DFT results

We ran DFT (PBEsol) on NbCu5 (Cmmm) and found that its ΔEf is 0.11 eV per atom.
We ran r2SCAN-L on ordered BaS₀.₂₅Se₀.₇₅ (Cmmm) (remark: doubtful: it includes the strain energy of another functional's geometry) and found that its ΔEf is -2.31 eV per atom.
When ZrTi₂Cu (P4/mmm) is calculated with r2SCAN+rVV10, the ΔEf is -0.01 eV per atom.
We ran optB86b-vdW on Cd5SSe4 (R3m) (remark: doubtful: it includes the strain energy of another functional's geometry) and found that its ΔEf is -0.58 eV per atom.
When HfFe₂Pd₉ (P3̄m1) is calculated with vdW-DF-cx (remark: not the ground state; doubtful: it includes the strain energy of another functional's geometry), the ΔEf is -0.34 eV per atom.
We ran DFT (PBEsol) on Ti4Ru (R-3m) and found that its ΔEf is -0.33 eV per atom.
When BaAgGaSn₂ (I4̄m2) is calculated with r2SCAN meta-GGA, the ΔEf is -0.43 eV per atom.
When niobium gallium carbide MAX phase is calculated with DFT (PBEsol), the ΔEf is -0.62 eV per atom.
When KVCl₆ (F4̄3m) is calculated with MS2 (remark: doubtful: it includes the strain energy of another functional's geometry), the ΔEf is -1.33 eV per atom.
When ordered In₀.₂₅Ga₀.₂₅Al₀.₅P (Amm2) is calculated with optPBE-vdW, the ΔEf is -0.51 eV per atom.
When ordered Cd₀.₁₂₅Zn₀.₈₇₅S₀.₈₇₅Se₀.₁₂₅ (P3m1) is calculated with rMS-RPBEl (remark: doubtful: it includes the strain energy of another functional's geometry), the ΔEf is -0.65 eV per atom.
We ran DFT (PBEsol) on Au₂NaAg₅ (Cmmm) and found that its ΔEf is -0.05 eV per atom.